Simulation summary

diamond cubic Si in Fd-3m, In on Si's site next to In on Si's site, charge -1, spin 1/2, about D3d symmetry by DD-PBE0 on HSE06 geometries => combined contribution of all indium atoms to the net spin magnetisation 0.47 electrons, combined contribution of all silicon atoms to the net spin magnetisation 0.53 electrons
AuAl2 in Fm-3m, Cl on Al's site by RPBE (remark: not checked against measurements) => ΔEf relative to the most stable Cl site (Au-rich limit set by E_f = 0 for a native defect) 0.00 eV, ΔEf relative to the most stable Cl site (Al-rich limit set by E_f = 0 for a native defect) 0.98 eV, formation energy relative to the most stable Cl site, at the midpoint of the chemical potential range 0.00 eV
Si-terminated fluorite CoSi2(111) under a thin melt-quenched SiC layer, layer of 44 atoms per nm², mean of 2 samples, cut with its top layer 0.77 Å above the next (Co) layer, 147 Å² surface cell by DFT-r2SCAN (remark: a learned potential made the layer) => average interfacial Co-Si bond length (added atoms to substrate) 2.37 angstrom, average interfacial Si-C bond length (added atoms to substrate) 1.98 angstrom, mean distance between added Si atoms and their bonded Si neighbors in the substrate 2.50 angstrom
MoF6* on Zn-precovered Mo(110), 14.3 Zn nm⁻², 1.12 nm² cell by RPBE//rev-vdW-DF2 (remark: the same calculation in rev-vdW-DF2 missed its lab check on clean surfaces) => ΔE_ads (negative for stable adsorption) -0.85 eV, change in E_ads with respect to the pristine surface (positive = less strongly bound) 0.61 eV
CH2C(CH2)NCCHN adsorbed on δ-Ni2Si(100) (b < a < c setting) with Ni termination by RPBE//rev-vdW-DF2 (remark: the same calculation in rev-vdW-DF2 missed its lab check) => formation energy relative to CH4(g), NH3(g) and H2(g) 8.68 eV
amorphous In-Ga-Zn oxide (In:Ga:Zn = 3:1:1), O atom (neighbours Zn at 1.91 Å (which has 4 O), In at 2.10 Å (6 O), In at 2.14 Å (5 O); 2.8 Å from the defect) at interstitial H (charge -1; as H on metal; nearest metals Zn at 1.7 Å, In at 1.9 Å, Zn at 2.3 Å, In at 2.7 Å and In at 3.3 Å) by HSE06 ΔSCF on r2SCAN geometries (remark: not checked against measurements; a learned potential made the glass; usually not the lowest form at this charge; includes a lasting rearrangement of the glass; without the cell's charged background, about 0.2 eV higher per unit of positive charge) => O 1s chemical shift in binding energy, referenced to the average of all O sites in the defect-free film -0.85 eV
amorphous In-Ga oxide (In:Ga = 1:1), O atom (bonded to 3 In at 2.06 to 2.14 Å), defect-free, quenched sample 4 by r2SCAN with semicore states (remark: such values missed their lab check; a learned potential made the glass) => ¹⁷O quadrupole coupling constant (C_Q) 4.05 MHz
dissociative attachment process e + CH2(SiCl3)2 → H⁻ + SiCl3CHSiCl3 in the gas phase, parent molecule: bis(trichlorosilyl)methane by B2GP-PLYP-D3(BJ)//ωB97X-D3(BJ) (remark: not checked against measurements) => thermochemical onset at 0 K 3.68 eV
ZnGaInO4 in #10, osmium replacing gallium (Os_Ga), with its cations ordered, net spin 2 μB at charge +3 and 1 μB at charge +2 by DFT-HSE06 (remark: the carrier changes its orbital on the way; such barriers missed their lab check, and real ones can be far lower) => Marcus barrier height for electron trapping at the defect with charge +3 0.27 eV, classical hole-capture energy barrier from the crossing of the configuration-coordinate curves, initial charge +2 0.00 eV, Marcus activation energy for hole capture by the defect in charge state +2 0.00 eV
atomic O adsorbed on bare NiSi(010), in the setting Pnma, whose b is the shortest axis, coverage 0.89 per nm² by r2SCAN+rVV10 (remark: not checked against measurements; the thin slab distorts; the surface is metastable, as it has a lower form; a bond of the surface opens) => binding energy to the surface (negative if bound) -6.55 eV, E_ads (vs. ½ O2) -3.72 eV
Si0.5Ge0.5(100)-(2×1):H (1 H per dimer atom), PH3 adsorbed, 1.22 nm² cell, gas at 10 Pa by transition-state theory on rev-vdW-DF2//r2SCAN+rVV10 (remark: not checked against measurements; one random arrangement of the alloy) => log10 θeq of the intact molecule at 250 °C, neglecting reactions -8.6
O* + NH3* → OH* + NH2* on Si-terminated tetragonal MoSi2(112) by harmonic transition-state theory on RPBE//rev-vdW-DF2 (remark: the surface itself rearranges; the barrier may be too low, as DFT didn't follow the whole path; a lower minimum lies just before the saddle) => log10(kf/s⁻¹) at 200 °C, per site at unit coverages 10.3, log10(kf/s⁻¹) at 300 °C, per site at unit coverages 10.5, log10(kf/s⁻¹) at 400 °C, per site at unit coverages 10.7
SiMe4 adsorbed on bare α-quartz SiO2(0001), closed by siloxane bridges, coverage 0.70 per nm², intact by r2SCAN+rVV10 => total Bader charge summed over the adsorbate atoms, net of nuclear charge 0.01 e, ΔE_vac on adsorption 0.02 eV
zinc-blende GaAs, Sn_i migration, path: the lowest for long-range travel, charge +2 by DFT-HSE06 (remark: a rival form or path lies close; the same calculation in r2SCAN missed its lab check) => migration volume (positive if pressure raises the barrier) -1.0 Å3, rate of change of the diffusion barrier with equibiaxial tensile strain in the (001) plane, lowest value over orientations -15 meV/%, maximum ∂Em/∂ε_biax over orientations, (001) plane, tensile strain positive 44 meV/%, minimum strain derivative of the migration barrier over orientations, uniaxial stress along [110] (tensile strain positive) -12 meV/%, highest change in migration barrier per unit tensile strain over all orientations, uniaxial stress along [110] 37 meV/%
reaction CHCHC* → CHC* + CH* on Si/Ti-terminated C54-TiSi2(131) (axes a < b < c) by optB88-vdW//rev-vdW-DF2 (remark: not checked against measurements) => reaction energy at infinite separation of the adsorbed species 0.17 eV
cobalt-doped penta-PdSe2 monolayer, cobalt on the palladium site, free-standing by r2SCAN+rVV10 (remark: a lower bound, as the guest's own compounds aren't counted; not checked against measurements) => formation enthalpy of the neutral defect, ΔHf(q = 0), Se-rich, Co chemical potential set by hcp Co 0.09 eV, formation enthalpy of the neutral defect, ΔHf(q = 0), Pd-rich, Co chemical potential set by hcp Co 0.59 eV
bare AlN(10-10) surface, reaction In (adatom) + Al (top layer) → In (top layer) + Al (adatom) (an adatom's exchange into the top layer), 1.23 nm² cell by r2SCAN+rVV10 => ZPE correction to Ea -0.07 eV, ZPE correction to the reaction energy -0.04 eV
Co substituting for Al at the Σ3 (112)[1-10] symmetric tilt grain boundary in CsCl-type NiAl, 2.49 solute atoms per nm² by LDA + Landauer transport (remark: the same calculation in r2SCAN missed its lab check on pure metals' clean boundaries; the functionals differ widely on the added resistance; what a magnetic solute adds depends strongly on the functional; may not be converged) => AR_↑ 0.739 fΩ m², specific resistance for spin-down electrons 1.10 fΩ m²
(100) face of MgO with no preadsorbed species, etch step CH2F2(g) → CH2F (on 1 Mg and 1 O) + F (on 1 Mg) (CH2F2 breaking its C-F bond), 1.41 nm² cell by RPBE//r2SCAN+rVV10 (remark: not checked against measurements) => pre-reaction adsorption energy (negative = favorable) 0.15 eV, product energy relative to the separated reactants 0.04 eV
isolated Fe⁰–Cd⁰ atom pair, lowest electronic state found, relative to the separate atoms by scalar-relativistic PBE0 (remark: not checked against measurements) => interatomic potential energy U(r) at r = 0.3 Å 7979.4 eV, interatomic potential energy U(r) at r = 0.35 Å 5366.8 eV, interatomic potential energy U(r) at r = 0.4 Å 3737.4 eV, interatomic potential energy U(r) at r = 0.45 Å 2691.4 eV, interatomic potential energy U(r) at r = 0.5 Å 1979.7 eV, interatomic potential energy U(r) at r = 0.6 Å 1050.7 eV
dissociation of gas-phase AsCl2(NCO)⁺ into AsCl(NCO)⁺ and Cl by ωB97M-V//ωB97X-D3(BJ) (remark: not checked against measurements) => dissociation energy at 0 K 1.26 eV
the aqueous oxidation of the Si-H bond of Si(GeH3)2(SiH3)-H (a cluster model of SiGe) by H2O2, 3 further explicit waters, etchant at 1 mol/L, multistep oxidation by LC-ωPBE-D3(BJ)/SMD//B3LYP-D4 (remark: this method missed its lab check) => free energy of activation ΔG_act (25 °C, max. rise from reactants or any prior minimum) 165.0 kJ/mol, log10 of the reaction rate per bond in 1/s from the Eyring equation at 25 °C with 1 M etchant -16.1
an isolated pair of neutral Ge and Pt atoms, lowest electronic state found by scalar-relativistic r2SCAN => energy of the highest occupied orbital at an internuclear distance of 1.4 Å -5.00 eV, energy of the highest occupied orbital at an internuclear distance of 1.5 Å -5.22 eV, energy of the highest occupied orbital at an internuclear distance of 1.6 Å -5.38 eV, energy of the highest occupied orbital at an internuclear distance of 1.8 Å -5.54 eV, energy of the highest occupied orbital at an internuclear distance of 2 Å -5.52 eV
an interstitial N2 molecule in amorphous In-Ga-Zn oxide (In:Ga:Zn = 3:1:2), Fermi level at the conduction band minimum, against N2 gas by DFT-r2SCAN (remark: a learned potential made the glass; not checked against measurements; without dispersion) => standard deviation of the formation energy across sites adjacent to voids in charge state 0 0.67 eV
4H-SiC in #186, oxygen-carbon pair (O_i–C_i), 4H polytype, charge +2, on the C site with 4 Si at 1.88 to 1.90 Å, atom: O with 1 C at 1.47 Å and 2 Si at 1.67 to 1.73 Å, part of the defect by HSE06 ΔSCF on r2SCAN geometries (remark: such values missed their lab check) => O 1s core-level shift with respect to O_C in the +2 charge state 0.10 eV
NiCl2(10-14), reaction Ni* + 2 Cl* + HI(g) → Ni vacancy + NiClI(g) + HCl(g) at a top Ni atom (originally bonded to 5 Cl), 1.44 nm² cell by ωB97M-V//r2SCAN+rVV10 (remark: r2SCAN+rVV10 missed its lab check on which materials etch) => ΔE_overall per atom removed 3.29 eV
Si–O bond cleavage in the silicon oxynitride cluster model Si(NHSiH3)(OSiH3)(OH)-OSiH3 by HF2⁻ in aqueous solution, 3 further explicit waters, etchant at 1 mol/L, associative path by ωB97M-V/C-PCM//B3LYP-D4 (remark: this method missed its lab check; in ωB97M-V/SMD it lies below a neighboring minimum, so is no barrier from that side; the vibrations don't confirm a saddle) => free energy of the hydrogen-transfer transition state TS2 with respect to the isolated reactants at 25 °C 31.1 kJ/mol
ordered Hf0.5Zr0.5O2 in #2, indium replacing zirconium (In_Zr), an ordered alloy, in the growth that favours it most, with chemical potentials relative to the elements of -2.98 eV for In and -9.04 eV for Zr by r2SCAN with HSE06 band edges (remark: not checked against measurements) => energy of formation for net charge +1 with the electron chemical potential at the VBM 1.43 eV, energy of formation for net charge -1 with the electron chemical potential at the VBM 2.93 eV, E_form (EF at midgap) 0.24 eV
B-Nb2O5, gallium replacing niobium (Ga_Nb) by DD-RSH-CAM => no-phonon line energy for electron trapping by the defect in charge state -1 2.76 eV, Franck–Condon relaxation energy on electron trapping by the -1 charge state 1.91 eV, mean phonon energy of the q → q − 1 electron-capture transition with q = -1 49 meV, HR factor S, lower limit (e⁻ capture, charge state -1) 39.0, classical electron capture barrier ΔEb (initial charge -1) 0.10 eV, PL band maximum ħω_max for radiative capture of a CBM electron in charge state -1 0.85 eV
OH-terminated amorphous HfO2 (6.7 OH nm⁻²), reaction [C2H5O]* + Ru(EtCp)2 → EtCp* + [C2H5O]Ru(EtCp) (Ru(EtCp)2 = bis(ethylcyclopentadienyl)ruthenium) at a full inhibitor layer of ethanol (bound by EtOH + OH* → C2H5O* + H2O; 5.9 per nm²), 1.19 nm² cell, gas at 10 Pa by transition-state theory on rev-vdW-DF2//r2SCAN+rVV10 (remark: not checked against measurements; an inhibitor lifts off the surface, over an unknown barrier; from a constrained structure, not a true saddle; one patch of a glass that a learned potential made; the final products' energy is unknown; with estimated vibrations) => log10 of the net turnover frequency in s⁻¹ at 150 °C, neglecting competing reactions -51.0, log10 of the net turnover frequency in s⁻¹ at 250 °C, neglecting competing reactions -41.6, log10 of the net turnover frequency in s⁻¹ at 350 °C, neglecting competing reactions -35.2
m-ZrO2, nitrogen at an interstitial site (N_i), charge +3, C1 symmetry, local vibrational mode: the 3rd highest of 3 by DFT-r2SCAN (remark: its lab check passed, but had no case like this) => Δω_harm (¹⁴N → ¹⁵N at the defect N) -3.8 cm-1
AlCl2I adsorbed on the Al-terminated θ-CuAl2(001) surface by detailed balance with unit sticking on rev-vdW-DF2 (remark: this method missed its lab check on binding energies) => log10 k_des (s⁻¹) at 200 °C -3.5, log10 k_des (s⁻¹) at 300 °C 0.0, log10 k_des (s⁻¹) at 400 °C 2.4